[r2SCAN+rVV10] amorphous Al₂O₃ with 7.2 OH/nm², reaction Ru(tmm)(CO)3 → Ru(tmm)(CO)2* + CO (Ru(tmm)(CO)3 = tricarbonyl(trimethylenemethane)ruthenium) at a full inhibitor layer of acetic acid (bound by AcOH + OH* → C2H3O2* + H2O; 5.4 per nm²), less one molecule per cell,, 1.11 nm² supercell (remark: not checked against measurements; from a constrained structure, not a true saddle; one patch of a glass that a learned potential made; the reference layer relaxed to a lower form; the slab has a lower form): energy of the transition state with respect to the separated reactants = 2.73 eV, activation energy Ea referenced to the adsorbed state = 3.30 eV, transition-state energy difference between the inhibited and uninhibited surfaces (inhibited − uninhibited, each at its best site) = 1.95 eV
[r2SCAN+rVV10] pristine Ru(0001), reaction Ru(EtCp)(NC4H4) → C11H12NRu* + H* (by C-H scission; Ru(EtCp)(NC4H4) = (ethylcyclopentadienyl)(pyrrolyl)ruthenium) at a full inhibitor layer of (dimethylamino)trimethylsilane (bound by SiMe3(NMe2) → SiC5H14N* + ½ H2; 1.9 per nm²), 1.57 nm² supercell (remark: not checked against measurements; the inhibitors move aside, over an unknown barrier; the top may be a constrained point on the way into the layer): energy of the transition state with respect to the separated reactants = 0.03 eV, transition-state energy difference between the inhibited and uninhibited surfaces (inhibited − uninhibited, each at its best site) = 3.48 eV
[optB88-vdW//r2SCAN+rVV10] pristine W(110), reaction MoCp2H2 → MoH(C5H5)2* + H* (MoCp2H2 = bis(cyclopentadienyl)dihydridomolybdenum) at a full inhibitor layer of aniline (bound by aniline → C6H6N* + ½ H2; 2.0 per nm²), less one molecule per cell,, 1.48 nm² supercell (remark: not checked against measurements; an unconfirmed saddle): energy of the transition state with respect to the separated reactants = -3.88 eV, activation energy Ea referenced to the adsorbed state = 0.03 eV, transition-state energy difference between the inhibited and uninhibited surfaces (inhibited − uninhibited, each at its best site) = 0.38 eV
[r2SCAN+rVV10] amorphous SiO₂ with 4.1 OH/nm², reaction [C5H13O2Si]* + Mo(cht)(CO)3 → [C5H13O2Si]Mo(cht)(CO)2* + CO (Mo(cht)(CO)3 = tricarbonyl(cycloheptatriene)molybdenum) at a full inhibitor layer of trimethoxy(propyl)silane (bound by Si(nPr)(OMe)3 + H* → SiC5H13O2* + CH4O; 2.8 per nm²), less one molecule per cell,, 1.45 nm² supercell (remark: not checked against measurements; from a constrained structure, not a true saddle; one patch of a glass that a learned potential made; the constraint may raise the top; the slab has a lower form): energy of the transition state with respect to the separated reactants = 1.17 eV, activation energy Ea referenced to the adsorbed state = 2.12 eV